Computed values

Q: What does BLYP+D3 give for cubic K₃SbO₄ (P-43n) ((001)-plane biaxial strain: -1.5%) (remark: doubtful)?
A: The hole mass (harmonic mean over directions) is 6.364 m_e.

Q: What does PBEsol+D3(BJ) give for monoclinic C₁₀H₁₂N₂ (P2₁/c) (under 1 GPa pressure)?
A: The hole mass (harmonic mean over directions) is 1.758 m_e.